Computed values

an extra Sc atom in organosilicate glass (SiCOH) with one methyl group to each Si, Fermi level at mid-gap by r²SCAN (remark: not checked against measurements; the glass is a bond-switching model; a higher charge may be more stable) -> most stable charge state 1 e
an extra La atom in amorphous Nb2O5, Fermi level at mid-gap by r²SCAN (remark: not checked against measurements; a learned potential made the glass) -> most stable charge state 3 e